Formula	Space group	System	Method	γ_surf [J/m^2]
TaNb₂C₃	Immm	(001) facet, 9.5 Å film	PET-MAD-S 1.6 (machine-learned potential)	3.28
ordered AlP₀.₅Sb₀.₅	R3m	(11-20) facet, 8.2 Å film	PET-MAD-S 1.6 (machine-learned potential)	0.64